Computed values

## gaseous tBu-amd, name: the neutral radical of the N,N'-di-tert-butylacetamidinato ligand
binary-encounter-Bethe (BEB) theory on G0W0 levels//ωB97X-D3(BJ) results
remark: not checked against measurements
k_ion (Maxwellian electrons, k_BT = 2 eV): 6.9e-16 m³/s
k_ion (Maxwellian electrons, k_BT = 3 eV): 5.9e-15 m³/s
k_ion (Maxwellian electrons, k_BT = 5 eV): 4e-14 m³/s
k_ion (Maxwellian electrons, k_BT = 10 eV): 2.2e-13 m³/s

## gaseous InH(NMe3), name: hydrido(trimethylamine)indium
binary-encounter-Bethe (BEB) theory on G0W0 levels//ωB97X-D3(BJ) results
remark: not checked against measurements
k_ion (Maxwellian electrons, k_BT = 2 eV): 1.5e-15 m³/s
k_ion (Maxwellian electrons, k_BT = 3 eV): 7.5e-15 m³/s
k_ion (Maxwellian electrons, k_BT = 5 eV): 3.3e-14 m³/s
k_ion (Maxwellian electrons, k_BT = 10 eV): 1.4e-13 m³/s

## gaseous Sn(allyl), name: (allyl)tin
binary-encounter-Bethe (BEB) theory on G0W0 levels//ωB97X-D3(BJ) results
remark: not checked against measurements
k_ion (Maxwellian electrons, k_BT = 2 eV): 1.7e-15 m³/s
k_ion (Maxwellian electrons, k_BT = 3 eV): 8.1e-15 m³/s
k_ion (Maxwellian electrons, k_BT = 5 eV): 3.4e-14 m³/s
k_ion (Maxwellian electrons, k_BT = 10 eV): 1.3e-13 m³/s

## gaseous AlHPh, name: hydrido(phenyl)aluminium
binary-encounter-Bethe (BEB) theory on G0W0 levels//ωB97X-D3(BJ) results
remark: not checked against measurements
k_ion (Maxwellian electrons, k_BT = 2 eV): 1e-15 m³/s
k_ion (Maxwellian electrons, k_BT = 3 eV): 6.3e-15 m³/s
k_ion (Maxwellian electrons, k_BT = 5 eV): 3.3e-14 m³/s
k_ion (Maxwellian electrons, k_BT = 10 eV): 1.5e-13 m³/s

## gaseous Se(NH2)(NEt2), name: amido(diethylamido)selenium
binary-encounter-Bethe (BEB) theory on G0W0 levels//ωB97X-D3(BJ) results
remark: not checked against measurements
k_ion (Maxwellian electrons, k_BT = 2 eV): 8.2e-16 m³/s
k_ion (Maxwellian electrons, k_BT = 3 eV): 5.6e-15 m³/s
k_ion (Maxwellian electrons, k_BT = 5 eV): 3.3e-14 m³/s
k_ion (Maxwellian electrons, k_BT = 10 eV): 1.6e-13 m³/s

## gaseous WS, name: tungsten monosulfide
binary-encounter-Bethe (BEB) theory on G0W0 levels//ωB97X-D3(BJ) results
remark: not checked against measurements; a ground state's spin is unsure
k_ion (Maxwellian electrons, k_BT = 2 eV): 1.3e-15 m³/s
k_ion (Maxwellian electrons, k_BT = 3 eV): 6.9e-15 m³/s
k_ion (Maxwellian electrons, k_BT = 5 eV): 3e-14 m³/s
k_ion (Maxwellian electrons, k_BT = 10 eV): 1.1e-13 m³/s

## gaseous VO2Cl, name: chlorodioxovanadium
binary-encounter-Bethe (BEB) theory on G0W0 levels//ωB97X-D3(BJ) results
remark: not checked against measurements
k_ion (Maxwellian electrons, k_BT = 2 eV): 1.1e-16 m³/s
k_ion (Maxwellian electrons, k_BT = 3 eV): 1.2e-15 m³/s
k_ion (Maxwellian electrons, k_BT = 5 eV): 9.9e-15 m³/s
k_ion (Maxwellian electrons, k_BT = 10 eV): 5.8e-14 m³/s

## gaseous HfBr3, name: hafnium tribromide
binary-encounter-Bethe (BEB) theory on G0W0 levels//ωB97X-D3(BJ) results
remark: not checked against measurements
k_ion (Maxwellian electrons, k_BT = 2 eV): 7e-16 m³/s
k_ion (Maxwellian electrons, k_BT = 3 eV): 5.2e-15 m³/s
k_ion (Maxwellian electrons, k_BT = 5 eV): 3.1e-14 m³/s
k_ion (Maxwellian electrons, k_BT = 10 eV): 1.4e-13 m³/s

## gaseous Bi(NH2), name: amidobismuth
binary-encounter-Bethe (BEB) theory on G0W0 levels//ωB97X-D3(BJ) results
remark: not checked against measurements
k_ion (Maxwellian electrons, k_BT = 2 eV): 9.3e-16 m³/s
k_ion (Maxwellian electrons, k_BT = 3 eV): 4.9e-15 m³/s
k_ion (Maxwellian electrons, k_BT = 5 eV): 2.2e-14 m³/s
k_ion (Maxwellian electrons, k_BT = 10 eV): 8.1e-14 m³/s

## gaseous Pt(CO)3(SMe2), name: tricarbonyl(dimethyl sulfide)platinum
binary-encounter-Bethe (BEB) theory on G0W0 levels//ωB97X-D3(BJ) results
remark: not checked against measurements
k_ion (Maxwellian electrons, k_BT = 2 eV): 1.1e-15 m³/s
k_ion (Maxwellian electrons, k_BT = 3 eV): 7e-15 m³/s
k_ion (Maxwellian electrons, k_BT = 5 eV): 3.9e-14 m³/s
k_ion (Maxwellian electrons, k_BT = 10 eV): 1.9e-13 m³/s

## gaseous RuH(PF3)3, name: hydridotris(trifluorophosphine)ruthenium
binary-encounter-Bethe (BEB) theory on G0W0 levels//ωB97X-D3(BJ) results
remark: not checked against measurements
k_ion (Maxwellian electrons, k_BT = 2 eV): 4.4e-16 m³/s
k_ion (Maxwellian electrons, k_BT = 3 eV): 3.3e-15 m³/s
k_ion (Maxwellian electrons, k_BT = 5 eV): 2.2e-14 m³/s
k_ion (Maxwellian electrons, k_BT = 10 eV): 1.3e-13 m³/s

## gaseous Hf(NMe2)2(OMe), name: bis(dimethylamido)(methoxo)hafnium
binary-encounter-Bethe (BEB) theory on G0W0 levels//ωB97X-D3(BJ) results
remark: not checked against measurements
k_ion (Maxwellian electrons, k_BT = 2 eV): 2.4e-15 m³/s
k_ion (Maxwellian electrons, k_BT = 3 eV): 1.1e-14 m³/s
k_ion (Maxwellian electrons, k_BT = 5 eV): 5.1e-14 m³/s
k_ion (Maxwellian electrons, k_BT = 10 eV): 2.2e-13 m³/s

## gaseous Si2H4, name: disilene
binary-encounter-Bethe (BEB) theory on G0W0 levels//ωB97X-D3(BJ) results
remark: not checked against measurements
k_ion (Maxwellian electrons, k_BT = 2 eV): 8.7e-16 m³/s
k_ion (Maxwellian electrons, k_BT = 3 eV): 4.8e-15 m³/s
k_ion (Maxwellian electrons, k_BT = 5 eV): 2.3e-14 m³/s
k_ion (Maxwellian electrons, k_BT = 10 eV): 9.1e-14 m³/s

## gaseous TaO2Cl, name: chlorodioxotantalum
binary-encounter-Bethe (BEB) theory on G0W0 levels//ωB97X-D3(BJ) results
remark: not checked against measurements
k_ion (Maxwellian electrons, k_BT = 2 eV): 1.8e-16 m³/s
k_ion (Maxwellian electrons, k_BT = 3 eV): 1.8e-15 m³/s
k_ion (Maxwellian electrons, k_BT = 5 eV): 1.3e-14 m³/s
k_ion (Maxwellian electrons, k_BT = 10 eV): 7.3e-14 m³/s

## gaseous YH(tBu)2, name: bis(tert-butyl)hydridoyttrium
binary-encounter-Bethe (BEB) theory on G0W0 levels//ωB97X-D3(BJ) results
remark: not checked against measurements
k_ion (Maxwellian electrons, k_BT = 2 eV): 1.9e-15 m³/s
k_ion (Maxwellian electrons, k_BT = 3 eV): 1.1e-14 m³/s
k_ion (Maxwellian electrons, k_BT = 5 eV): 5.4e-14 m³/s
k_ion (Maxwellian electrons, k_BT = 10 eV): 2.4e-13 m³/s

## gaseous GeCl(OH)3, name: chlorotrihydroxygermane
binary-encounter-Bethe (BEB) theory on G0W0 levels//ωB97X-D3(BJ) results
remark: not checked against measurements
k_ion (Maxwellian electrons, k_BT = 2 eV): 1.2e-16 m³/s
k_ion (Maxwellian electrons, k_BT = 3 eV): 1.4e-15 m³/s
k_ion (Maxwellian electrons, k_BT = 5 eV): 1.1e-14 m³/s
k_ion (Maxwellian electrons, k_BT = 10 eV): 6.9e-14 m³/s